Simulation summary

When NiNaPS$_4$ (No. 140) is calculated with r2SCAN, the distance between the nearest phosphorus and sulfur atoms is 2.05 Å, the distance between the nearest nickel and sulfur atoms is 2.21 Å and the distance between the nearest sodium and sulfur atoms is 3.11 Å. We ran r2SCAN+rVV10 on C$_{10}$H$_{16}$O$_{10}$Zn (No. 2) and found that its E_above_hull is 148 meV/atom, its cohesive energy is 4.61 eV/atom and its density is 1.93 g/cm3.